First-principles data

crystal & symmetry & method & D$_{calc}$ [g/cc] & decomposition energy (negative if stable) [meV atom⁻¹] & atomisation energy per atom [eV/atom] \\
\hline
InAl7N8 & Cm & r²SCAN & 3.92 & 46 & 5.51 \\